DFT results

Within LDA, Pt$_{2}$In$_{3}$ (space group #12) is found to have an average DOS within approximately ±0.4 eV of the Fermi level of 0.259 states/eV per atom.